Calculated properties

When As2 Hf1 Mn2 (space group I4/mmm, no. 139) is calculated with PET-OMat-S (machine-learned potential), the bulk modulus B<sub>0</sub> is 172 GPa. We ran SevenNet-0 (machine-learned potential) on HfTi2N (space group Cmc21) and found that its bulk modulus B<sub>0</sub> is 125 GPa. We ran PET-MAD-S 1.6 (machine-learned potential) on Ag1 Al1 (space group P-6m2, no. 187) (3 + 3 superlattice) and found that its bulk modulus B<sub>0</sub> is 90 GPa. We ran GGA-PBEsol on ordered CdSe<sub>0.5</sub>S<sub>0.5</sub> (space group P3m1, no. 156) (1 + 1 superlattice) and found that its bulk modulus B<sub>0</sub> is 56 GPa. When Co3 Ir3 Ti2 (space group R-3m, no. 166) (1 + 1 superlattice) is calculated with SevenNet-l3i5 (machine-learned potential), the bulk modulus B<sub>0</sub> is 231 GPa. When Ba2 Pd1 Sr3 (space group Immm, no. 71) is calculated with MACE-MPA-0 (machine-learned potential), the bulk modulus B<sub>0</sub> is 14 GPa. When Hf2ZrTaW4Si4 (space group Aem2) (2 + 2 superlattice) is calculated with PET-OMat-S (machine-learned potential), the bulk modulus B<sub>0</sub> is 203 GPa. When Ag2 Pb1 Se3 (space group Cmc2<sub>1</sub>, no. 36) is calculated with MACE-MPA-0 (machine-learned potential), the bulk modulus B<sub>0</sub> is 42 GPa.